[r2SCAN] orthorhombic V2WSi (Ama2): average volume per atom = 13 Å³/atom
[PBE] monoclinic SbB3O6 (C2): average volume per atom = 41 Å³/atom